formula	symmetry	case	method	remark	result	measured
ordered Sn₀.₅Ge₀.₅Se	-	free-standing 2D crystal	r2SCAN+rVV10	-	ionization energy 4.9 eV	-
NaHg2	P6/mmm	-	PBEsol	-	calculated band gap 0.0 eV	band gap 0 eV (hexagonal, a metal, no gap)
ordered W₀.₂₅Mo₀.₇₅N	Fmm2	-	r²SCAN	-	density of states within about 0.4 eV of the Fermi level 0.514 states/eV per atom	-
antiperovskite CInLa₃	-	S atom occupying a C lattice site (S(C)), x_S = 25%	r²SCAN	-	density of states within about 0.4 eV of the Fermi level 0.517 states/eV per atom	-
rubidium thallium tin fluoride (RbTlSnF₆)	P3m1	(112̄0)-oriented surface, thickness t = 6.2 Å	PBE	-	mean distance to the nearest neighbour 2.139 Å; distance between the film's outermost nuclei 4.418 Å; shortest distance between two atoms 1.982 Å	-
ordered Zn₀.₇₅Hg₀.₂₅Te	P4̄3m	-	PBEsol+D3(BJ)-ATM	-	elastic Debye temperature 193.8 K	-
Co₆FeMnNi₆Pt₂	I4̄2m	-	PBE	doubtful: it includes the strain energy of another functional's geometry	formation energy 0.0 eV/atom	-
VCr3Te6	R-3	-	PET-OMat-S (machine-learned potential)	-	formation energy -0.3 eV/atom	-